Compound, Space group, System, Theory, Result
potassium aluminum molybdate, #164, -, r2SCAN shifted to the HSE06 gap, RI at 589 nm (polarization ⊥ c) 1.88; refractive index nc at 589 nm 1.92
TiCuGa, Cmcm, -, r2SCAN, number of electrons in occupied 3d states per Ti atom 3.0; centre of gravity of the occupied Ti 3d states with respect to the Fermi energy -1.75 eV; number of electrons in occupied 3d states per Cu atom 9.7; centre of gravity of the occupied Cu 3d states with respect to the Fermi energy -3.80 eV; number of electrons in occupied 4s states per Ga atom 1.2; centre of gravity of the occupied Ga 4s states with respect to the Fermi energy -7.20 eV
intermetallic V6CoSn, #200, -, r2SCAN + spin-orbit coupling, vanadium orbital moment m_orb for S ∥ c -0.005 μ_B; cobalt orbital moment m_orb for S ∥ c 0.052 μ_B; m_orb(V) for M ∥ b -0.007 μ_B; m_orb(Co) for M ∥ b 0.051 μ_B
NaBa2ReN4 (sodium barium rhenium nitride), #11, -, r2SCAN, Pugh ratio (K/G) 2.37; longitudinal wave speed cL 3.86 km s⁻¹; shear wave velocity 2.01 km s⁻¹; average speed of sound 2.25 km s⁻¹; Debye temp. 254 K; theoretical minimum κL 0.63 W/(m K)
intermetallic BaAgZn, #187, -, r2SCAN, Drude plasma energy ħΩ_p 4.73 eV; rms band velocity at the Fermi level 6.14 ×10⁵ m/s; λ × ρ0 14.9 ×10⁻¹⁶ Ω m²; lowest Drude plasma frequency 3.85 eV; max. plasma freq. 5.12 eV; resistivity–mean free path product along the best axis 13.7 ×10⁻¹⁶ Ω m²
Ag2Zn7Ga2, C2/m, -, r2SCAN, single-crystal elastic constant C44 11.1 GPa; single-crystal elastic constant C55 27.6 GPa; single-crystal elastic constant C66 25.3 GPa; single-crystal elastic constant C15 14.4 GPa; single-crystal elastic constant C25 -0.1 GPa; single-crystal elastic constant C35 -4.6 GPa
NaGdPd2F8 (sodium gadolinium palladium fluoride), #97, -, r2SCAN, mean Bader basin volume V_Bader of Na 8.3 Å3; mean Bader basin volume V_Bader of Gd 13.9 Å3; mean Bader basin volume V_Bader of Pd 16.4 Å3; mean Bader basin volume V_Bader of F 13.2 Å3
Sc3Ni20B6 (scandium nickel boride), #225, -, r2SCAN, formation energy per atom -0.43 eV per atom
CrTiVTe4 (chromium titanium vanadium telluride), #8, -, r2SCAN, single-crystal elastic constant C46 10.4 GPa
Sr2Pd4CuAs3 (strontium palladium copper arsenide), #115, -, r2SCAN, "resistivity × MFP, worst axis 26.3 ×10⁻¹⁶ Ω m²"
BaZnTiSe4, P4/nbm, -, r2SCAN+rVV10, bandgap pressure coefficient αP -37.3 meV/GPa; calculated volumetric deformation potential of the energy gap 1.17 eV; calculated slope of the minimum direct gap vs. ln(V/V0) 2.20 eV; modulus of hydrostatic compression 31.4 GPa
intermetallic Ti3MnRu4, #123, -, r2SCAN, "volume dependence of the magnetic moment, ∂ln m/∂ln V 0.76; modulus of hydrostatic compression 214 GPa"
La5Cu5O13, P4/m, -, r2SCAN, "volume dependence of the magnetic moment, ∂ln m/∂ln V 0.13; modulus of hydrostatic compression 159 GPa"
intermetallic La3Au2Al4, #12, -, r2SCAN, Fermi-level density of states 0.74 per eV per atom
ordered Mg0.2Zn0.8Te, #156, -, r2SCAN+rVV10 shifted to the HSE06 gap, calculated absorption onset relative to the band gap 0.14 eV; photon energy at which the direct absorption coefficient reaches 10 μm⁻¹ 3.37 eV; absorption coefficient at 589 nm from direct transitions 0.00 per μm; theoretical maximum power conversion efficiency of a 0.5 μm thick solar cell from direct absorption 13.7 %
Nb2Fe3Ga, P63/mmc, -, r2SCAN, average partial charge on niobium by Bader partitioning 0.82 e; average partial charge on iron by Bader partitioning -0.38 e; average partial charge on gallium by Bader partitioning -0.50 e
C15H9BF2O3, #2, -, r2SCAN+rVV10, effective hole mass along a direction 7° from the a axis 6.3 m0; hole effective mass mh* at 12° to the [01−1] axis 13 m0
Li2MnIrO6 (lithium manganese iridium oxide), #5, -, HSE06, calculated band-gap energy 1.83 eV
Ra3CdSi2O8, #164, -, r2SCAN, in-plane electron effective mass m*ab 0.37 m0; effective electron mass in the c direction 0.42 m0
Cd4OS3, #31, -, r2SCAN, splitting of the top two valence bands 0.00 eV
intermetallic Pt6Cu5Al, #65, -, r2SCAN, single-crystal elastic constant C11 300 GPa; single-crystal elastic constant C12 171 GPa; single-crystal elastic constant C13 192 GPa; single-crystal elastic constant C22 299 GPa; single-crystal elastic constant C23 194 GPa; single-crystal elastic constant C33 233 GPa
intermetallic Mg4In3, #176, -, r2SCAN, principal component of the electric field gradient at the indium site -2.97 ×10²¹ V/m²; ηQ(In) 0.68; abs(CQ) for In 55.5 MHz; highest In NQR frequency 8.88 MHz
Yb3Pd4Ge4 (ytterbium palladium germanide), #71, -, r2SCAN, nearest-neighbour Pd–Ge distance 2.56 Å; nearest-neighbour Yb–Ge distance 2.98 Å
Sm3Si6N11, #100, -, r2SCAN shifted to the HSE06 gap, zero-frequency electronic refractive index 2.17; electronic contribution to the dielectric constant 4.72; n at 589 nm 2.23; static electronic birefringence 0.051; Δn at 589 nm 0.054; constringence 31
Cs3Pr3NpS8 (cesium praseodymium neptunium sulfide), #166, Np-237 Mossbauer data, r2SCAN+rVV10, Np isomer shift δ (vs. NpAl2) -3 mm/s
intermetallic Hf2VGa2, #127, -, r2SCAN, Fermi-level density of states 0.31 per eV per atom
RaGaAtO6, #149, -, r2SCAN, number of electrons in occupied 4s states per Ga atom 0.5; occupied Ga 4s band center relative to the valence band maximum -5.11 eV; number of electrons in occupied 4p states per Ga atom 0.7; occupied Ga 4p band center relative to the valence band maximum -3.18 eV; number of electrons in occupied 6p states per At atom 1.6; occupied At 6p band center relative to the valence band maximum -4.96 eV
intermetallic Zr6CoPd, #139, -, r2SCAN, Drude plasma energy ħΩ_p 3.45 eV; rms band velocity at the Fermi level 3.28 ×10⁵ m/s; λ × ρ0 14.8 ×10⁻¹⁶ Ω m²; lowest Drude plasma frequency 3.10 eV; max. plasma freq. 3.61 eV; resistivity–mean free path product along the best axis 13.8 ×10⁻¹⁶ Ω m²
lithium tetrachlorogallate, #14, -, r2SCAN, modulus of rigidity (G) 6.6 GPa; elastic modulus 16.3 GPa; Poisson's ratio 0.23; density ρ 2.45 g/cc; modulus of hydrostatic compression 9.2 GPa; AU 0.70
intermetallic Pd2AgAl, #123, -, r2SCAN, bulk modulus 147 GPa
TlCuAlF6, C2, -, r2SCAN, electron DOS mass mde 13 m0; 300 K effective density of conduction-band states NC 1.1e+21 per cm³; gap to the next-higher conduction band in the same spin channel 3.30 eV; separation between Ec↑ and Ec↓ 3.34 eV; hole eff. mass 31 m0; DOS effective mass m*_DOS (holes) 14 m0
Pd7GeAs2, #139, -, r2SCAN, volume 16.0 Å³/atom